Formula & Symmetry & Theory & Remark & Highest Γ-point phonon frequency [1/cm] \\
\hline
CuRh2Zn & I-4m2 & GGA-PBEsol & without LO-TO splitting & 238 \\
Nb3TiC2N2 & Pmm2 & PET-OMat-S (machine-learned potential) & without LO-TO splitting & 692 \\
Mg$_2$IrAl$_3$ & R$\bar{3}$m & SevenNet-l3i5 (machine-learned potential) & without LO-TO splitting & 455 \\
Ba$_2$YAuO$_6$ & Fm$\bar{3}$m & GGA-PBEsol & without LO-TO splitting & 730 \\